{"compound": "CrHf3Se8", "space_group": "R-3m", "method": "r²SCAN+rVV10", "rms displacement along one axis at 0 K (Cr) [Å]": 0.046, "rms displacement along one axis at 0 K (Hf) [Å]": 0.036, "rms displacement along one axis at 0 K (Se) [Å]": 0.042}
{"compound": "OsNa2O4", "space_group": "P-62m, hexagonal", "system": "holes", "method": "r²SCAN + SOC", "remark": "The undoped crystal's own electrons and holes change the coefficient by 10 μV/K or more up to 10¹⁹ per cm³ at 600 K and up to 10²⁰ at 900 K, and the second set's often at heavier doping and lower temperature too. Those values hang on the gap, and on giving electrons and holes the same relaxation time. r2SCAN usually makes a gap too narrow. HSE06 gives these bands a gap of 1.79 eV", "highest power factor over relaxation time (300 K) [×10¹⁰ W/(m K² s)]": 38, "highest power factor over relaxation time (600 K) [×10¹⁰ W/(m K² s)]": 71, "highest power factor over relaxation time (900 K) [×10¹⁰ W/(m K² s)]": 90}